* Mg₂CdZnS₄ in #111: PET-OMat-S+D3(BJ) (machine-learned potential) isotropic shear modulus μ (Hill approximation) 20.30 GPa, aggregate Young's modulus Y (VRH) 54.95 GPa, maximum zone-centre vibrational frequency of the computational cell 356.6 cm-1, energy relative to the composition-weighted average of Mg₃ZnS₄ and Cd₃ZnS₄ in their P-43m forms 0.653 meV/atom, isotropic Poisson ratio (VRH) 0.354, longitudinal sound speed in the polycrystalline material 5.201 km/s
* La₂YAlO₆ in #148: DFT (r2SCAN) isotropic shear modulus μ (Hill approximation) 57.84 GPa, aggregate Young's modulus Y (VRH) 154.9 GPa, elastic constant C11 278.6 GPa, elastic constant C12 122.8 GPa, elastic constant C13 96.61 GPa
* Sc2Mn2Ni3Rh in Fmmm: SevenNet-0 (machine-learned potential) (remark: doubtful: it relaxed to a cell whose proportions differ from the given one's by over 8%) isotropic shear modulus μ (Hill approximation) 29.56 GPa, aggregate Young's modulus Y (VRH) 82.21 GPa, maximum zone-centre vibrational frequency of the computational cell 229.1 cm-1, energy relative to the composition-weighted average of ScMnRh₂ and ScMnNi₂ in their P4/mmm forms -1.764 meV/atom, isotropic Poisson ratio (VRH) 0.391, longitudinal sound speed in the polycrystalline material 4.904 km/s
* Mg₄Ag₃In in #123: PET-OMAD-S (machine-learned potential) isotropic shear modulus μ (Hill approximation) 19.62 GPa, aggregate Young's modulus Y (VRH) 53.13 GPa, elastic constant C11 107.0 GPa, elastic constant C12 18.39 GPa, elastic constant C13 58.60 GPa, elastic constant C33 62.27 GPa
* InMnGaF₆ in #149: PET-OMat-S (machine-learned potential) isotropic shear modulus μ (Hill approximation) 11.92 GPa, aggregate Young's modulus Y (VRH) 31.86 GPa, elastic constant C11 69.54 GPa, elastic constant C12 40.78 GPa, elastic constant C13 19.88 GPa, elastic constant C33 31.02 GPa
* In₆PBi₄Sb in #156: DFT (PBEsol) isotropic shear modulus μ (Hill approximation) 16.31 GPa, aggregate Young's modulus Y (VRH) 43.02 GPa, elastic constant C11 62.01 GPa, elastic constant C12 31.27 GPa, elastic constant C13 23.16 GPa, elastic constant C33 77.46 GPa
* La₂RuTe in #166: PET-OMat-S (machine-learned potential) isotropic shear modulus μ (Hill approximation) 24.15 GPa, aggregate Young's modulus Y (VRH) 63.71 GPa, elastic constant C11 89.37 GPa, elastic constant C12 37.47 GPa, elastic constant C13 47.59 GPa, elastic constant C33 84.48 GPa
* RbLaSnBr₆ in #149: MACE-MPA-0 (machine-learned potential) isotropic shear modulus μ (Hill approximation) 3.86 GPa, aggregate Young's modulus Y (VRH) 10.05 GPa, elastic constant C11 19.12 GPa, elastic constant C12 9.43 GPa, elastic constant C13 6.02 GPa, elastic constant C33 7.05 GPa
* Sb₄GaNAs₄ in #82: PET-OMAD-S (machine-learned potential) isotropic shear modulus μ (Hill approximation) 11.21 GPa, aggregate Young's modulus Y (VRH) 31.02 GPa, elastic constant C11 57.46 GPa, elastic constant C12 32.77 GPa, elastic constant C13 35.22 GPa, elastic constant C33 87.63 GPa
* Sc₂InGaN₄ in #65: DFT (PBEsol) isotropic shear modulus μ (Hill approximation) 127.3 GPa, aggregate Young's modulus Y (VRH) 314.1 GPa, isotropic Poisson ratio (VRH) 0.233, longitudinal sound speed in the polycrystalline material 7.723 km/s, vt (polycrystal) 4.556 km/s
* Ta₄Nb₂V in #65: hybrid DFT (HSE06) isotropic shear modulus μ (Hill approximation) 62.57 GPa, aggregate Young's modulus Y (VRH) 170.0 GPa, maximum zone-centre vibrational frequency of the computational cell 329.9 cm-1, energy relative to the composition-weighted average of Ta₄V₃ and Ta₄Nb₃ in their P6/mmm forms 1.858 meV/atom, isotropic Poisson ratio (VRH) 0.359, longitudinal sound speed in the polycrystalline material 4.686 km/s
* PtBr₂ClI in #12: rev-vdW-DF2 isotropic shear modulus μ (Hill approximation) 12.13 GPa, aggregate Young's modulus Y (VRH) 31.29 GPa, maximum zone-centre vibrational frequency of the computational cell 275.0 cm-1, isotropic Poisson ratio (VRH) 0.289
* MgNiP in #139: PET-OMat-S (machine-learned potential) isotropic shear modulus μ (Hill approximation) 51.77 GPa, aggregate Young's modulus Y (VRH) 133.7 GPa, elastic constant C11 173.4 GPa, elastic constant C12 74.37 GPa, elastic constant C13 68.93 GPa, elastic constant C33 191.1 GPa
* ZnHfAs2 in R-3m: SevenNet-l3i5 (machine-learned potential) isotropic shear modulus μ (Hill approximation) 15.00 GPa, aggregate Young's modulus Y (VRH) 42.57 GPa, elastic constant C11 113.4 GPa, elastic constant C12 60.29 GPa, elastic constant C13 78.24 GPa, elastic constant C33 148.8 GPa
* Co₂Zn₂Ge in #164: SevenNet-0 (machine-learned potential) isotropic shear modulus μ (Hill approximation) 38.32 GPa, aggregate Young's modulus Y (VRH) 103.0 GPa, elastic constant C11 171.9 GPa, elastic constant C12 101.1 GPa, elastic constant C13 66.89 GPa, elastic constant C33 176.2 GPa
* TaTiMn in #74: PET-OMat-S (machine-learned potential) isotropic shear modulus μ (Hill approximation) 92.95 GPa, aggregate Young's modulus Y (VRH) 242.1 GPa, isotropic Poisson ratio (VRH) 0.302, longitudinal sound speed in the polycrystalline material 5.599 km/s, vt (polycrystal) 2.980 km/s, Debye temperature from elastic constants 401.9 K
* CsKZrF₆ in #149: DFT (PBEsol) isotropic shear modulus μ (Hill approximation) 6.75 GPa, aggregate Young's modulus Y (VRH) 17.78 GPa, isotropic Poisson ratio (VRH) 0.316, longitudinal sound speed in the polycrystalline material 2.878 km/s, vt (polycrystal) 1.493 km/s
* YSc₆GaN₈ in #65: DFT (PBEsol) isotropic shear modulus μ (Hill approximation) 137.3 GPa, aggregate Young's modulus Y (VRH) 336.8 GPa, isotropic Poisson ratio (VRH) 0.226, longitudinal sound speed in the polycrystalline material 8.866 km/s, vt (polycrystal) 5.273 km/s
* Ga₃AlSbAs₃ in #6: PET-OMat-S (machine-learned potential) isotropic shear modulus μ (Hill approximation) 34.93 GPa, aggregate Young's modulus Y (VRH) 86.34 GPa, maximum zone-centre vibrational frequency of the computational cell 321.2 cm-1, energy relative to the composition-weighted average of Ga₃AlAs₄ and Ga₃AlSb₄ in their Pm forms 12.85 meV/atom, isotropic Poisson ratio (VRH) 0.236, empirically estimated Vickers hardness 5.274 GPa
* K₆PbGeSe₆ in #8: PET-MAD-S 1.6 (machine-learned potential) isotropic shear modulus μ (Hill approximation) 9.87 GPa, aggregate Young's modulus Y (VRH) 24.91 GPa, maximum zone-centre vibrational frequency of the computational cell 290.4 cm-1, energy relative to the composition-weighted average of K₃GeSe₃ and K₃PbSe₃ in their C2/m forms -6.766 meV/atom, isotropic Poisson ratio (VRH) 0.262, longitudinal sound speed in the polycrystalline material 2.965 km/s
* LaMn2GeSi in I4mm: SevenNet-0 (machine-learned potential) isotropic shear modulus μ (Hill approximation) 35.01 GPa, aggregate Young's modulus Y (VRH) 93.48 GPa, elastic constant C11 132.7 GPa, elastic constant C12 88.12 GPa, elastic constant C13 74.08 GPa, elastic constant C33 118.1 GPa
* Cd₃Hg₂SeTe₄ in #119: PET-OMat-S+D3(BJ) (machine-learned potential) isotropic shear modulus μ (Hill approximation) 11.71 GPa, aggregate Young's modulus Y (VRH) 32.03 GPa, elastic constant C11 61.71 GPa, elastic constant C12 24.21 GPa, elastic constant C13 36.05 GPa, elastic constant C33 48.45 GPa
* K₂SnCd₂Te₄ in #12: DFT (PBEsol) isotropic shear modulus μ (Hill approximation) 11.06 GPa, aggregate Young's modulus Y (VRH) 28.25 GPa, isotropic Poisson ratio (VRH) 0.277, longitudinal sound speed in the polycrystalline material 2.654 km/s, vt (polycrystal) 1.473 km/s
* Mg3Hg2ZnS6 in P3m1: PET-MAD-S 1.6 (machine-learned potential) isotropic shear modulus μ (Hill approximation) 19.04 GPa, aggregate Young's modulus Y (VRH) 51.58 GPa, elastic constant C11 87.84 GPa, elastic constant C12 44.88 GPa, elastic constant C13 40.45 GPa, elastic constant C33 103.8 GPa